Calculated properties

Task: estimate the optB86b-vdW result for a bilayer of H-MoSTe (S-Mo-Te from the bottom) in AbA CbC stacking (stacking notation starts at the bottom, capitals mark anions) (remark: not checked against measurements; rough, as the gap is nearly or fully closed; sensitive to the choice of valence shells).
Answer: energy relative to AbA BaB stacking 24.42 meV per unit cell and interlayer spacing between the facing atomic planes 3.304 Å

Q: What does HSE06 on r2SCAN geometries give for an O atom (bonded to 2 In and 2 Zn; 3.25 Å from the defect) at an O vacancy (charge 0; the missing O was bonded to 1 In and 3 Zn; nearest metals Zn at 1.7 Å, Zn at 1.7 Å, Zn at 1.7 Å, In at 2.5 Å and In at 3.4 Å) in amorphous InZnO_x (In/Zn = 1/5) (remark: such values missed their lab check; a learned potential made the glass; the sign means little, as η is near 1)?
A: The quadrupole coupling C_Q of ¹⁷O is -1.78 MHz.

Q: What does LDA on PBEsol geometries give for Ni$_3$Si (amorphous) (liquid-quenched, initial magnetic moments all aligned) (remark: one sample is partly crystalline; a learned potential made the glass)?
A: The density of states at the Fermi level is 0.71 states/(eV atom) and the energy above the Pm-3m crystal is 0.148 eV/atom.

Q: What does DFT (r2SCAN) give for titanium at an interstitial site ($\mathrm{Ti_{i}}$) in monoclinic HfO$_2$ (#14) (charge 0, atom: Ti with 6 O at 2.05 to 2.62 Å and 3 Hf at 2.49 to 2.84 Å, part of the defect) (remark: the ground state's spin is unsure)?
A: The Bader charge of Ti (ground state) is 1.18 e.

Q: What does ωB97M-V/SMD//B3LYP-D4 give for INT2 of the aqueous acid hydrolysis of the Si–N bond in the Si(NH$_2$)$_3$–NH$_2$ silicon nitride model cluster with H$_3$O⁺ (6 further explicit waters, etchant at 1 mol/L, associative path; at this point: adduct)?
A: The Si-N Wiberg bond order (bond to the leaving group) is 0.38, the intrinsic atomic orbital charge on the central Si is 1.73 e, the intrinsic atomic orbital charge on the leaving N is -0.77 e and the Si-O Wiberg bond order (new bond) is 0.55.

Q: What does r2SCAN+rVV10 give for the reaction F(g) → F(surface) on F-terminated Si(111) (one F per top Si atom) with 6.9 F per nm² additionally adsorbed (surface area of 1.15 nm² per cell) (remark: this method missed its lab check on metals; a rebuilt layer, which a real surface needn't reach)?
A: The mean reaction energy (from zero up to this coverage) is -4.82 eV.

Q: What does r2SCAN+rVV10 give for the reaction 1/2 N2(g) → N(surface) on initially clean Nb(110) after adsorption of 9.8 N atoms per nm² (surface area of 0.92 nm² per cell) (remark: this method missed its lab check; a rebuilt layer, which a real surface needn't reach)?
A: The mean reaction energy (from zero up to this coverage) is -2.91 eV and the mean reaction energy (from 6.5 per nm² up to this coverage) is -2.82 eV.

Task: estimate the DFT (r2SCAN) result for a hydroxyl's O at interstitial H (charge -1; with two electrons trapped on metals) in amorphous InZnO_x (In/Zn = 1/1) (remark: such values missed their lab check; a learned potential made the glass; most sites may ionize in a larger cell; some sites aren't minima in HSE06; most sites include a lasting rearrangement of the glass; most sites are probably less stable than at charge +1).
Answer: size of the quadrupole coupling C_Q of ¹⁷O (mean over the 7 sites where it's bonded to 3 In) 5.36 MHz, size of the quadrupole coupling C_Q of ¹⁷O (mean over the 3 sites where it's bonded to 1 In and 2 Zn) 5.41 MHz and size of the quadrupole coupling C_Q of ¹⁷O (mean over the 4 sites where it's bonded to 3 Zn) 4.97 MHz

Q: What does PBE0-D3(BJ)/SMD//B3LYP-D4 give for the aqueous reaction between the NH$_2$O⁻ anion and SiF$_3$-H that breaks the Si–H bond (1 M etchant, 3 more waters treated explicitly, associative channel) (remark: this method missed its lab check; no saddle was found, so a constrained structure stands in for it)?
A: The Gibbs energy of the first transition state relative to the separated reactants (Si-O forms, 25 °C) is 40.4 kJ/mol.

Task: estimate the LAK with a full core hole on r2SCAN geometries result for an O atom (of a hydroxyl; neighbours Zn at 2.02 Å (which has 4 O), In at 2.15 Å (6 O), In at 2.26 Å (6 O); H at 1.003 Å; 1.0 Å from the defect) at interstitial H (charge +1; as a hydroxyl; nearest metals Zn at 2.2 Å, Zn at 2.5 Å, In at 2.6 Å, In at 2.6 Å and In at 2.8 Å) in amorphous In-Zn oxide (In:Zn = 1:2) (remark: such values missed their lab check; a learned potential made the glass).
Answer: shift of the onset of the O K-edge absorption (relative to the same atom without the defect) 2.23 eV and shift of the centroid of the O K-edge absorption (relative to the same atom without the defect) 1.03 eV

Task: estimate the r2SCAN+rVV10 result for ferroelectric orthorhombic (Pca2_1) HfO$_2$(001) sandwiched between short-circuited Si-terminated MoSi$_2$(001) electrodes (8 cation planes thick, tetragonal MoSi2 strained to fit the film, abrupt single-domain model, polarization counted from cubic fluorite, polarized from bottom to top, with one O moved from the film's outermost layer into the electrode at the top interface, one per 52 Å², neutral cell) (remark: not checked against measurements).
Answer: number of electrons that the defect gives the bottom electrode's own atoms (Bader) 0.12, number of electrons that the defect gives the top electrode's own atoms (Bader) -1.17, Bader charge of the moved O -1.57 e and depth of the moved O past the electrode's first metal plane 2.09 Å

Task: estimate the r2SCAN on HSE06 geometries result for S on C's site next to interstitial N in 4H-SiC (P63mc) (4H polytype, charge 0, spin 1/2, on the hexagonal site of C, about C1 symmetry, nucleus: N with 1 S at 1.59 Å and 2 Si at 1.71 to 1.73 Å, part of the defect, 3.07 Å from the atom with the most spin) (remark: this charge is never the stable one).
Answer: net spin on the atom (in its Voronoi cell) 0.000 electrons

Q: What does DFT (r2SCAN) give for a-SiOₓ with x = 1.5 and one extra Ti atom (charge q = +1, average of all cells) (remark: the glass is a bond-switching model; charge or spin leaves the guest in some cells)?
A: The net spin moment (at the start of migration) is 2 μB, the distance from Ti to its nearest atom (at the start of migration) is 1.95 Å and the strain energy of the glass (at the start of migration) is 2.77 eV.

Q: What does DD-RSH-CAM give for N on S's site in Zn4SeS3 (P-43m) (an ordered alloy) (remark: not converged with the cell's size; a charge may not be stable; this method missed its lab check)?
A: The transition level above valence band (+1/0) is 0.26 eV and the transition level below conduction band (+1/0) is 3.45 eV.

Task: estimate the HSE06 on r2SCAN geometries result for a Ga atom (bonded to 4 O; 3.39 Å from the defect) at an O vacancy (charge +2; the missing O was bonded to 2 Ga and 1 Zn; nearest metals Ga at 2.0 Å, Ga at 2.3 Å, Zn at 2.5 Å, Ga at 3.1 Å and Ga at 3.4 Å) in amorphous GaZnO_x (Ga/Zn = 2/1) (remark: such values missed their lab check; a learned potential made the glass; includes a lasting rearrangement of the glass).
Answer: quadrupole coupling C_Q of ⁷¹Ga -17.5 MHz

Task: estimate the rev-vdW-DF2 result for the band of the antisymmetric C-H stretch of CH3 bonded to Si (2 modes per cell) at the reacting site before the step F* + SiMe3* → SiMe3F (earlier: SiMe3F dissociates at its bond to F) on bare Mo(110) (1.1 nm² cell) (remark: not checked against measurements).
Answer: infrared intensity (per cell, field normal to the surface) 3.3 km/mol

Task: estimate the HSE06 ΔSCF on r2SCAN+rVV10 geometries result for a C atom (bonded to H, O and C, and to O of the surface) of intact adsorbed MeCHO on surface-hydroxylated m-ZrO$_2$($\bar{1}$11) (4.5 OH_br/nm²) (surface coverage 0.75 nm⁻²) (remark: not checked against measurements; a bond of the surface opens).
Answer: core-level C 1s binding-energy shift (relative to C bonded to H, O and C in gaseous MeCHO) -1.54 eV

Q: What does DFT (r2SCAN) give for V_N + H near the Al$_2$O$_3$/GaN(0001) interface (Al$_2$O$_3$/GaN interface 1, gallium-polar (0001) orientation of the GaN, 1.5 Å into the GaN) (remark: one site in one model; the defect moves or rebonds away from this site; includes a wider rearrangement of the stack; its depth differs with its charge; not checked against measurements)?
A: The binding energy (positive if bound) relative to interstitial H 5.1 Å into the GaN (Fermi level at the CBM of GaN) is 1.37 eV.

Task: estimate the DFT (r2SCAN) result for a Zn atom (bonded to 4 O; 3.41 Å from the defect) at an O vacancy (charge +2; the missing O was bonded to 4 In; nearest metals In at 2.1 Å, In at 2.2 Å, In at 2.5 Å, In at 2.6 Å and Zn at 3.4 Å) in amorphous oxide with a metal composition of In:Ga:Zn = 10:1:1 (remark: not checked against measurements; a learned potential made the glass; without the cell's charged background, about 0.2 eV higher per unit of positive charge; with the core hole its sign may differ).
Answer: initial-state Zn 1s binding-energy shift (relative to its element's mean in the defect-free film) -0.11 eV and initial-state Zn 1s binding-energy shift (relative to the same atom without the defect) 0.18 eV

Task: estimate the DFT (r2SCAN) result for Cl off-centre on a vacant Ir site in Ir (Fm-3m) (108-site supercell).
Answer: middle principal value of the elastic dipole tensor 10.4 eV and highest principal value of the elastic dipole tensor 10.4 eV

Task: estimate the DFT (r2SCAN) result for an In atom (bonded to 5 O; to 6 O without the defect; 2.77 Å from the defect) at an O vacancy holding one H (charge +1; as H on metal; the missing O was bonded to 4 In; nearest metals In at 2.1 Å, In at 2.2 Å, In at 2.4 Å, In at 2.8 Å and Zn at 3.7 Å) in amorphous In-Zn oxide (In:Zn = 2:1) (remark: not checked against measurements; a learned potential made the glass; the structure isn't a minimum in HSE06; without the cell's charged background, about 0.2 eV higher per unit of positive charge; with the core hole its sign may differ).
Answer: initial-state In 1s binding-energy shift (relative to its element's mean in the defect-free film) 0.00 eV and initial-state In 1s binding-energy shift (relative to the same atom without the defect) -0.02 eV

Task: estimate the DFT (r2SCAN) result for an O-vacancy defect with NH added, near the a-SiO$_2$/a-InGaZnO$_4$ heterointerface (0.7 Å from interface 2 on the amorphous InGaZnO$_4$ side) (remark: one site in one model; not checked against measurements).
Answer: binding energy (positive if bound) relative to a free NH radical (charge 0 before and after) 5.82 eV

Q: What does rev-vdW-DF2 give for the band of the O-H stretch of hydrogen-bonded OH bonded to Hf and Si (one mode per cell) at the reacting site before the step O-HfCl3* + H → O-HfCl2* + HCl (earlier: HfCl4 binds at O-H and loses Cl as HCl) on α-cristobalite SiO$_2$(101) slab bearing 4.9 single silanols (≡Si-OH) per square nanometer of surface (in-plane cell area of 1.6 nm²) (remark: not checked against measurements)?
A: The infrared intensity (per cell, field normal to the surface) is 0.7 km/mol.

Task: estimate the r2SCAN+rVV10 result for an MFM capacitor at V = 0 (film: Pca21 Hf$_{0.5}$Zr$_{0.5}$O$_2$ (001), both electrodes: TiN (111) with Ti termination) (8 cation planes thick, ordered alloy, rock-salt TiN strained to fit the film, abrupt single-domain model, polarization counted from cubic fluorite, with Zr in place of all the outermost cations at its top interface, polarized toward the top interface, at the interface that the polarization points away from) (remark: not checked against measurements).
Answer: areal density of contacts from the film's O to the electrode's Ti 22.7 per nm², shortest length of contacts from the film's O to the electrode's Ti 2.07 Å, mean length of contacts from the film's O to the electrode's Ti 2.16 Å, areal density of contacts from the film's Zr to the electrode's Ti 13.9 per nm², shortest length of contacts from the film's Zr to the electrode's Ti 2.89 Å and mean length of contacts from the film's Zr to the electrode's Ti 3.46 Å